With PET-MAD-S 1.6 (machine-learned potential), we obtain for Sn9Si2C [P3m1] (-1.6% [1-100] uniaxial strain) an E_strain of 1.251 meV atom⁻¹ and a σ (uniaxial, tension positive) of -0.886 GPa.
With DFT (r2SCAN), we obtain for PbRhF6 (lead rhodium fluoride) [R-3m] (same cell size and shape as BaRhF6) a mean nearest-neighbour distance of 2.037 Å and a mean distance d_avg of the 12 nearest atoms from the Pb site of 2.813 Å.